First-principles data

HSE run on B-ditantalum pentoxide, substitutional platinum on the tantalum site, using elemental reference phases for the atomic chemical potentials (remark: an unsure finite-size correction; a hybrid suits this metal reservoir poorly; not checked against measurements) finished: energy of formation for net charge -5 with the electron chemical potential at the VBM = 28.17 eV
r²SCAN run on amorphous Ga-Zn oxide (Ga:Zn = 1:5), Zn atom (with a share of the trapped electrons; neighbours O at 1.93, 1.97 and 2.16 Å; nearest metal Zn at 2.38 Å; 1.95 Å from the defect) at an O vacancy (charge 0; the missing O was bonded to 5 Zn; nearest metals Zn at 1.9 Å, Zn at 2.0 Å, Zn at 2.1 Å, Zn at 2.4 Å and Zn at 2.6 Å) (remark: a learned potential made the glass) finished: number of s electrons gained within the atom's sphere on introducing the defect = 0.07
rev-vdW-DF2 run on subsurface H_i at the Ni-terminated δ-Ni2Si(100) surface, axes b < a < c, weakest-bound atom of a 9.6 H atoms/nm² adlayer (5 per cell), rest left on the surface, most stable site within 2.15 Å below the surface (remark: this method missed its lab check on pure metals; reference state: metastable, as a structure with two adatoms bonded lies lower) finished: energy relative to adsorbed H = 0.84 eV
HSE06 on r2SCAN geometries run on Ga2O3 with an amorphous structure, O atom (neighbours Ga at 1.85 Å (which has 5 O), Ga at 1.89 Å (4 O), Ga at 1.90 Å (5 O); 2.39 Å from the defect) at an O vacancy (charge +2; the missing O was bonded to 4 Ga; nearest metals Ga at 2.0 Å, Ga at 2.1 Å, Ga at 2.5 Å, Ga at 2.7 Å and Ga at 3.1 Å) (remark: such values missed their lab check; a learned potential made the glass) finished: C_Q(¹⁷O) = 5.88 MHz, quadrupole asymmetry parameter η = 0.10
r²SCAN run on S substituting for Si at the coincidence interface of tetragonal MoSi2(110) with O-terminated α-quartz SiO2(0001), substituting on the most open Si site, one solute atom per 1.59 nm², matched at 9:7 surface cells, rotated by 19°, SiO2 strained by 4.4% and 4% (remark: not checked against measurements; an idealized interface, with no sites tried inside the SiO2; the partner has distorted) finished: impurity segregation energy with respect to a substitutional lattice site in bulk MoSi2 (negative if bound) = -2.45 eV
dielectric-dependent range-separated hybrid r2SCAN run on F adatom (on S face) on free-standing Janus 2H-WSSe monolayer finished: ground-state charge for electron chemical potential at midgap = 0.00 e, highest thermodynamically stable charge state = 1 e, most negative thermodynamically stable charge = -1 e
r2SCAN+rVV10 run on single Re adatom on the Pd(111) surface (remark: this method missed its lab check on barriers; functionals disagree on its spin; the slab's magnetism may be an artefact) finished: lowest hopping diffusion barrier = 0.085 eV
HSE06 + one-dimensional multiphonon theory run on α-aluminum(III) oxide [R-3c, No. 167], complex of substitutional fluorine on the oxygen site and a missing oxygen atom, net magnetization 0 μB (q = -1), 1 μB (q = -2) (remark: the same atoms are lower as another defect; such values missed their lab check badly, and real capture can be far faster) finished: direct non-radiative multiphonon capture cross-section for electrons at 300 K, defect initially in charge state -1 = 7.5e-21 cm², direct non-radiative multiphonon capture cross-section for electrons at 150 K, defect initially in charge state -1 = 8.3e-23 cm², direct non-radiative multiphonon capture cross-section for electrons at 450 K, defect initially in charge state -1 = 1e-19 cm², electron trapping coefficient at 300 K via direct multiphonon emission, trap charge state -1 prior to capture = 1.4e-13 cm³/s, apparent activation energy for thermally activated electron capture, from σ_n(T) near 300 K, capture at charge -1 = 0.18 eV
PW6B95-D3(BJ)//ωB97X-D3(BJ) run on the gas-phase abstraction Mo(PhEt)2 + CH3 → Mo(cyclo[C(CHCH3)CHCHCHCHCH])(PhEt) + CH4, PhEt: ethylbenzene (remark: the same calculation in ωB97M-V missed its lab check on activation energies) finished: enthalpy of activation at 298 K (doublet pathway, from separated reactants) = 31.0 kJ/mol
rev-vdW-DF2 run on bare RuAl(110) surface, ordered monolayer of the phosphonic acid C18H39O3P (R-PO(OH)2 → RPO3H* + ½ H2, R = octadecyl) (remark: this kind of calculation missed its lab check; r2SCAN+rVV10's magnetism here may be an artefact) finished: grafting density σ with the lower energy per molecule (tested at 3.19 and 3.99) = 3.19 molecules/nm²
r2SCAN ΔSCF run on a-In-Zn-O (cation ratio In:Zn = 1:3), O atom (neighbours Zn at 1.92 Å (which has 4 O), Zn at 1.94 Å (5 O), In at 2.12 Å (5 O), In at 2.23 Å (6 O)), quenched sample no. 7, free of defects (remark: not checked against measurements; a learned potential made the glass) finished: O 1s chemical shift in binding energy, referenced to the average of all O sites in the defect-free film = 0.18 eV
r2SCAN+rVV10//rev-vdW-DF2 run on chd adsorbed on Ir(111) precovered with 3.1 acac per nm², 1.61 nm² cell, acac: acetylacetonate, chd: 1,3-cyclohexadiene (remark: the same calculation in rev-vdW-DF2 missed its lab check on clean surfaces; the layer has a lower arrangement that the search missed; the search may have missed a lower arrangement of the layer) finished: E_ads (negative if bound) = -0.49 eV
r²SCAN run on a-In-Zn-O (cation ratio In:Zn = 5:1), O atom (bonded to 3 In; to 4 In without the defect; 1.87 Å from the defect) at interstitial H (charge +1; as a hydroxyl; nearest metals In at 2.6 Å, In at 2.7 Å, In at 2.7 Å, In at 2.8 Å and In at 2.8 Å) (remark: such values missed their lab check; a learned potential made the glass) finished: C_Q(¹⁷O) = 4.09 MHz, quadrupole asymmetry parameter η = 0.70
HSE06 on r2SCAN+rVV10 geometries run on La_Hf at the 180° domain wall on (010) in polar orthorhombic Hf0.5Zr0.5O2 (space group Pca2_1), polar layers in register with the tetragonal pattern kept, cation planes alternating along c, -2% biaxial strain normal to the polar axis, -1 charge state, defect at non-polar parent-cell coordinates (0, 0, 0), one defect per 53 Å² wall area, wall motion without O leaving its cation tetrahedron (remark: not checked against measurements; the wall slides freely from some places; uncorrected for its images' field, which can attract the wall) finished: overall barrier to wall passage through the defect, lower-barrier direction = 0.505 eV, overall activation energy for the domain wall to cross the defect, harder direction = 0.603 eV
PBEsol on HSE06 geometries run on cubic diamond (carbon), substitutional cadmium, -1 charge state, S = 1/2, near-C3v symmetry (remark: a mean over unlike nuclei or directions) finished: total spin population on the C atoms = 0.88 electrons, total spin population on the Cd atoms = 0.12 electrons
binary-encounter-Bethe (BEB) theory on G0W0 levels//ωB97X-D3(BJ) run on gaseous SbFCl2, name: dichlorofluoroantimony (remark: not checked against measurements) finished: total electron impact ionisation cross-section at 12 eV = 0.103 Å², total electron impact ionisation cross-section at 15 eV = 1.42 Å², total electron impact ionisation cross-section at 20 eV = 4.15 Å², total electron impact ionisation cross-section at 30 eV = 7.92 Å², total electron impact ionisation cross-section at 50 eV = 11.0 Å², total electron impact ionisation cross-section at 70 eV = 11.6 Å²